{"compound": "LiZrIrSi", "space_group": "F-43m", "method": "PBEsol", "volume [Å³/atom]": 14.6}
{"compound": "TaCrIr6", "space_group": "P4/mmm", "method": "EV93", "net magnetic moment [μB/atom]": 0.18}
{"compound": "KAuH2S2", "space_group": "Pm", "method": "PET-OMAD-S (machine-learned potential)", "formation energy [eV/atom]": -0.37}
{"compound": "Fe4Ir2GaGe", "space_group": "P-4m2", "method": "r²SCAN", "formation energy [eV/atom]": -0.21}
{"compound": "Ba6Cr3O14", "space_group": "P3", "method": "r²SCAN", "net magnetic moment [μB/atom]": 0.09}
{"compound": "AuS2TaO7", "space_group": "Cmcm", "method": "DD-r2SCANH", "calculated smallest direct gap [eV]": 3.631, "median energy of the optical transitions [eV]": 9.923}
{"compound": "Ta6W", "space_group": "R-3", "method": "EAM (force field)", "volume [Å³/atom]": 17.6}
{"compound": "Cr3Mn4", "space_group": "I4/mmm", "method": "PBEsol", "formation energy [eV/atom]": 0.04}
{"compound": "Pb2Zn3STe4", "space_group": "R3m", "method": "r²SCAN", "formation energy [eV/atom]": -0.44}
{"compound": "Zr2Ti2Ag", "space_group": "Cmmm", "method": "PBEsol", "bulk modulus [GPa]": 109}
{"compound": "ZrSi4C5", "space_group": "R3m", "method": "mBJ", "calculated smallest direct gap [eV]": 1.155}
{"compound": "Mg4GaSn5", "space_group": "P4/mmm", "system": "+1% uniaxial strain along [110]", "method": "PBEsol", "volume [Å³/atom]": 23.1}